First-principles data

| formula | theory | remark | activation energy for migration of the P–vacancy pair on Ru sites along [1-210] [eV] | activation energy for migration of the P–vacancy pair on Ru sites along [10-1-2] [eV] | migration energy of the P interstitial or interstitialcy along [1-210] [eV] | migration energy of the P interstitial or interstitialcy along [10-1-2] [eV] |
|---|---|---|---|---|---|---|
| P diffusion along the (10-11)[1-210] symmetric tilt grain boundary in hcp Ru | RPBE | the same calculation in r2SCAN missed its lab check | 1.93 | 2.24 | 1.25 | 2.42 |